Computed values

compound  space group  system  functional  remark  γ_surf [J/m2]
Cu8Al3  C2/m, No. 12  (100) surface plane, thickness t = 8.0 Å  DFT (LDA)  doubtful: it includes the strain energy of another functional's geometry  2.06
CsVI3  P63/mmc  (10-10) surface, 6.9 Å film  DFT-PBEsol  not the ground state  0.08
Sn2Zr3Se8  C2/m  (110) surface, 20.0 Å film  r²SCAN+SOC  doubtful: it includes the strain energy of another functional's geometry  0.36
Zr6CuTe2  P-62m, No. 189  (10-10) surface plane, thickness t = 19.7 Å  optB88-vdW  doubtful: it includes the strain energy of another functional's geometry  1.33